Calculated properties

Compound & Symmetry & Theory & Remark & Mixing energy relative to Cs4H3Br and K4H3Br in the Pmmm structure [meV per atom] \\
\hline
Cs2K2H3Br & Pmmm, No. 47 & r2SCAN & doubtful: the cell and its end members may not have kept one structure & 39.95 \\